crystal & system & method & remark & lattice thermal conductivity at 300 K (free paths limited by boundaries to 20 nm) [W/(m K)] & lattice thermal conductivity at 300 K (free paths limited by boundaries to 100 nm) [W/(m K)] & lattice thermal conductivity at 300 K (free paths limited by boundaries to 1000 nm) [W/(m K)] \\
\hline
4H-carborundum & point defect P_i, 4H polytype, charge +3, no free-carrier scattering, 1e20 defects/cm³, averaged over directions & r2SCAN + T-matrix and Boltzmann transport & this method missed its lab check on dopants that give free carriers; the defect's scattering is probably a little low & 22.8 & 49.4 & 111 \\